Simulation summary

HSE06 run on Y2C electride (R-3m), +5.4% shear strain between [0001] and [11-20] finished: density of states within about 0.2 eV of the Fermi level = 0.473 states/eV per atom, mean Fermi velocity = 3.800 10⁵ m/s
LDA run on FeTi4 (I4/m, #87) finished: density of states within about 0.2 eV of the Fermi level = 1.355 states/eV per atom
HSE06 run on BaIrPb (P4/nmm, #129), at 8 GPa finished: density of states within about 0.2 eV of the Fermi level = 0.588 states/eV per atom
HSE06 run on Hf2Al (I4/mmm) finished: density of states within about 0.2 eV of the Fermi level = 0.312 states/eV per atom, mean Fermi velocity = 7.286 10⁵ m/s
BEEF-vdW run on Cd2MgO4Sn (Imm2, #44), at 5 GPa finished: density of states within about 0.2 eV of the Fermi level = 0.063 states/eV per atom
PBEsol run on IrO2 (P42/mnm), +4.5% shear strain between [110] and [001] finished: density of states within about 0.2 eV of the Fermi level = 0.481 states/eV per atom, energy relative to the unstrained cell = 7.446 meV/atom, shear stress = 4.982 GPa
rev-vdW-DF2 run on Hf5Ir (C2/m, #12), on the lattice of Ta5Ir finished: density of states within about 0.2 eV of the Fermi level = 1.149 states/eV per atom
BEEF-vdW run on Co6MnTi (P4/mmm, #123) (remark: doubtful) finished: density of states within about 0.2 eV of the Fermi level = 1.383 states/eV per atom, spin polarisation near the Fermi level = -39.85 %, largest spin moment on one atom = 2.868 μB